Crystal, Symmetry, Theory, Result
SnPd2Si, P2_1/m, DFT-r2SCAN, electron occupation of the 4d subshell per palladium atom 9.3; occupied Pd 4d band center relative to the Fermi level -4.09 eV; electron occupation of the 5s subshell per tin atom 1.5; occupied Sn 5s band center relative to the Fermi level -7.62 eV; electron occupation of the 5p subshell per tin atom 2.5; occupied Sn 5p band center relative to the Fermi level -3.62 eV
CdBi2O2Se2, P4_2/nmc, DFT-r2SCAN, electron occupation of the 6s subshell per bismuth atom 1.8; normalized first moment of the occupied Bi 6s projected density of states about the VBM -9.51 eV; electron occupation of the 6p subshell per bismuth atom 1.5; normalized first moment of the occupied Bi 6p projected density of states about the VBM -4.18 eV; electron occupation of the 4d subshell per cadmium atom 10; normalized first moment of the occupied Cd 4d projected density of states about the VBM -8.02 eV
HfPd12Au6, R-3, DFT-r2SCAN, electron occupation of the 5d subshell per hafnium atom 2.5; occupied Hf 5d band center relative to the Fermi level -3.20 eV; electron occupation of the 4d subshell per palladium atom 9.4; occupied Pd 4d band center relative to the Fermi level -2.34 eV; electron occupation of the 5d subshell per gold atom 9.7; occupied Au 5d band center relative to the Fermi level -4.08 eV
La2ZnRuO6, P21/m, DFT-r2SCAN, electron occupation of the 5d subshell per lanthanum atom 1.2; normalized first moment of the occupied La 5d projected density of states about the VBM -4.03 eV; electron occupation of the 4f subshell per lanthanum atom 0.2; normalized first moment of the occupied La 4f projected density of states about the VBM -2.99 eV; electron occupation of the 3d subshell per zinc atom 9.9; normalized first moment of the occupied Zn 3d projected density of states about the VBM -5.40 eV
PbCuTm, P6_3mc, DFT-r2SCAN, electron occupation of the 5d subshell per thulium atom 2.2; occupied Tm 5d band center relative to the Fermi level -2.73 eV; electron occupation of the 3d subshell per copper atom 9.7; occupied Cu 3d band center relative to the Fermi level -3.55 eV; electron occupation of the 6s subshell per lead atom 1.5; occupied Pb 6s band center relative to the Fermi level -9.61 eV
NpPdCsTe3, P2_1/m, r2SCAN+rVV10, electron occupation of the 5p subshell per cesium atom 6.0; occupied Cs 5p band center relative to the Fermi level -8.85 eV; electron occupation of the 4d subshell per palladium atom 9.3; occupied Pd 4d band center relative to the Fermi level -2.77 eV; electron occupation of the 6d subshell per neptunium atom 2.4; electron occupation of the 5f subshell per neptunium atom 4.1
C13H10ClI2N, C2/c, r2SCAN+rVV10, electron occupation of the 5p subshell per iodine atom 5.0; normalized first moment of the occupied I 5p projected density of states about the VBM -1.35 eV; electron occupation of the 3p subshell per chlorine atom 5.6; normalized first moment of the occupied Cl 3p projected density of states about the VBM -1.40 eV
TiLaCsS4, P2_12_12_1, r2SCAN+rVV10, electron occupation of the 5p subshell per cesium atom 6.0; normalized first moment of the occupied Cs 5p projected density of states about the VBM -7.13 eV; electron occupation of the 5d subshell per lanthanum atom 1.7; electron occupation of the 4f subshell per lanthanum atom 0.2; normalized first moment of the occupied La 4f projected density of states about the VBM -1.05 eV; electron occupation of the 3d subshell per titanium atom 2.7
CuYCaSi3, Fmmm, DFT-r2SCAN, electron occupation of the 4d subshell per yttrium atom 2.2; occupied Y 4d band center relative to the Fermi level -2.62 eV; electron occupation of the 3d subshell per copper atom 9.7; occupied Cu 3d band center relative to the Fermi level -3.89 eV; electron occupation of the 3p subshell per silicon atom 3.3; occupied Si 3p band center relative to the Fermi level -3.48 eV
TiNiCuZn, F-43m, DFT-r2SCAN, electron occupation of the 3d subshell per zinc atom 9.9; occupied Zn 3d band center relative to the Fermi level -7.28 eV
orthorhombic cadmium diphosphide, -, DFT-r2SCAN, electron occupation of the 4d subshell per cadmium atom 10; normalized first moment of the occupied Cd 4d projected density of states about the VBM -8.38 eV; electron occupation of the 3p subshell per phosphorus atom 3.8; normalized first moment of the occupied P 3p projected density of states about the VBM -3.36 eV
HfIr2Si2, I4/mmm, DFT-r2SCAN, electron occupation of the 5d subshell per hafnium atom 3.0; occupied Hf 5d band center relative to the Fermi level -3.16 eV; electron occupation of the 5d subshell per iridium atom 8.1; occupied Ir 5d band center relative to the Fermi level -4.13 eV; electron occupation of the 3p subshell per silicon atom 2.9; occupied Si 3p band center relative to the Fermi level -5.27 eV
Ra3SiO5, I4/mcm, DFT-r2SCAN, electron occupation of the 3p subshell per silicon atom 0.9; normalized first moment of the occupied Si 3p projected density of states about the VBM -4.27 eV; electron occupation of the 2p subshell per oxygen atom 5.3; normalized first moment of the occupied O 2p projected density of states about the VBM -2.42 eV
Zr5ZnSb3, P63/mcm, DFT-r2SCAN, electron occupation of the 5p subshell per antimony atom 3.6; occupied Sb 5p band center relative to the Fermi level -3.78 eV
ZnSc4C2S, P-6m2, DFT-r2SCAN, electron occupation of the 3p subshell per sulfur atom 4.8; occupied S 3p band center relative to the Fermi level -4.18 eV
NpCoCaO6, P-31c, r2SCAN+U, electron occupation of the 2p subshell per oxygen atom 4.7; normalized first moment of the occupied O 2p projected density of states about the VBM -2.82 eV
AlAgBr2Cl2, P1, r2SCAN+rVV10, electron occupation of the 4d subshell per silver atom 9.9; normalized first moment of the occupied Ag 4d projected density of states about the VBM -1.54 eV; electron occupation of the 3p subshell per aluminum atom 1.5; electron occupation of the 4p subshell per bromine atom 5.4; normalized first moment of the occupied Br 4p projected density of states about the VBM -1.88 eV; electron occupation of the 3p subshell per chlorine atom 5.5
ReY2B6, Pbam, DFT-r2SCAN, electron occupation of the 4d subshell per yttrium atom 2.0; occupied Y 4d band center relative to the Fermi level -3.35 eV; electron occupation of the 5d subshell per rhenium atom 5.7; occupied Re 5d band center relative to the Fermi level -2.46 eV; electron occupation of the 2p subshell per boron atom 2.5; occupied B 2p band center relative to the Fermi level -3.80 eV
NbInSrO5, C2/c, DFT-r2SCAN, electron occupation of the 2p subshell per oxygen atom 5.0; normalized first moment of the occupied O 2p projected density of states about the VBM -1.96 eV
ScTaNi2Sn2, Pmn21, DFT-r2SCAN, electron occupation of the 3d subshell per scandium atom 1.9; normalized first moment of the occupied Sc 3d projected density of states about the VBM -1.79 eV; electron occupation of the 5d subshell per tantalum atom 4.0; normalized first moment of the occupied Ta 5d projected density of states about the VBM -2.37 eV; electron occupation of the 3d subshell per nickel atom 8.8; normalized first moment of the occupied Ni 3d projected density of states about the VBM -2.30 eV
Pd3Te4, R-3m, r2SCAN+rVV10, electron occupation of the 4d subshell per palladium atom 9.2; occupied Pd 4d band center relative to the Fermi level -3.44 eV; electron occupation of the 5s subshell per tellurium atom 1.9; occupied Te 5s band center relative to the Fermi level -11.60 eV; electron occupation of the 5p subshell per tellurium atom 4.1; occupied Te 5p band center relative to the Fermi level -3.39 eV
C5H5BBrF4N, C2/c, r2SCAN+rVV10, electron occupation of the 2p subshell per nitrogen atom 3.5; normalized first moment of the occupied N 2p projected density of states about the VBM -6.11 eV; electron occupation of the 4p subshell per bromine atom 5.0; normalized first moment of the occupied Br 4p projected density of states about the VBM -1.42 eV; electron occupation of the 2p subshell per fluorine atom 5.6; normalized first moment of the occupied F 2p projected density of states about the VBM -3.20 eV
AgInF5, Immm, DFT-r2SCAN, electron occupation of the 2p subshell per fluorine atom 5.6; normalized first moment of the occupied F 2p projected density of states about the VBM -2.58 eV
K2Co(CO3)2·4H2O, P2_1/c, r2SCAN+U+rVV10, electron occupation of the 2p subshell per carbon atom 1.4; normalized first moment of the occupied C 2p projected density of states about the VBM -6.08 eV; electron occupation of the 2p subshell per oxygen atom 4.9; normalized first moment of the occupied O 2p projected density of states about the VBM -3.89 eV